Computed values

We ran r2SCAN on SnPbSc2O6 (space group R-3, no. 148) and found that its ΔEf is -2.59 eV per atom.
We ran HSE06 on TlLiCu2Br4 (space group I222) (remark: without LO-TO splitting) and found that its highest phonon wavenumber at q = 0 (without LO–TO splitting) is 298 cm-1.
We ran r2SCAN+D3(BJ)+SOC on SnBaK2I6 (space group R3, no. 146) (remark: doubtful: it includes the strain energy of another functional's geometry) and found that its ΔEf is -1.63 eV per atom.
We ran PBEsol on In4N3P (space group P3m1, no. 156) and found that its DOS near EF (about ±0.2 eV) is 0.102 states/eV per atom.
When Li4Cl3Br (space group Pm-3m) (+1.2% biaxial strain in the (001) plane) is calculated with PET-OMat-S (machine-learned potential), the cell volume per atom is 18.3 Å3/atom.
We ran DSH on RhPTe (space group P213, no. 198) and found that its computed band gap is 1.00 eV.
When TlNiF6 (space group R-3) is calculated with AM05 (remark: doubtful: it includes the strain energy of another functional's geometry), the ΔEf is -1.62 eV per atom.
We ran N12 on ordered W0.75Mo0.25Ta2 (space group Immm, no. 71) and found that its DOS near EF (about ±0.4 eV) is 0.954 states/eV per atom.